Calculated properties

Q: What does r2SCAN+rVV10 give for the reaction O-H* + RuO4 → O-RuO3(OH)* at a full inhibitor layer of butyl(dimethylamino)dimethylsilane (bound by SiMe2(nBu)(NMe2) + H* → SiC6H15* + C2H7N; 2.1 per nm²) on amorphous SiO2 with 4.1 OH per nm² (1.45 nm² cell) (remark: one patch of a glass that a learned potential made; the slab has a lower form)?
A: The Bader charge of the reacting H atom at the transition state is 0.64 e and the Bader charge of the reacting Ru atom at the transition state is 2.41 e.

Q: What does r2SCAN+rVV10 give for the reaction O-H* + Ti(OiPr)4 → O-Ti(OiPr)3* + iPrOH (first ligand exchange) on hydroxylated m-HfO2(-111) with 2.3 terminal and 2.3 bridging OH groups per nm² (1.31 nm² surface cell)?
A: The Bader charge of the reacting H atom at the transition state is 0.64 e and the Bader charge of the reacting Ti atom at the transition state is 2.33 e.

Q: What does r2SCAN+rVV10 give for the reaction N-H* + Ta(NtBu)(NMe2)3 → N-Ta(NtBu)(NMe2)2* + HNMe2 (Ta(NtBu)(NMe2)3 = (tert-butylimido)tris(dimethylamido)tantalum) on amorphous Si3N4 with 4.3 NH2 and 4.3 NH per 100 Å² of surface (1.16 nm² supercell) (remark: crowded by its periodic images; one patch of a glass that a learned potential made; the slab has a lower form)?
A: The Bader charge of the reacting H atom at the transition state is 0.47 e and the Bader charge of the reacting Ta atom at the transition state is 2.54 e.

Q: What does r2SCAN+rVV10 give for the reaction O-H* + MoO2Cl2 → O-MoO2Cl* + HCl at a full inhibitor layer of trimethoxy(propyl)silane (bound by Si(nPr)(OMe)3 + H* → SiC5H13O2* + CH4O; 2.0 per nm²), less one molecule per cell, on amorphous TiO2 with 4.1 OH/nm² (1.46 nm² supercell) (remark: one patch of a glass that a learned potential made)?
A: The Bader charge of the reacting H atom at the transition state is 0.48 e, the Bader charge of the reacting Mo atom at the transition state is 2.62 e and the Bader charge of the reacting Cl atom at the transition state is -0.55 e.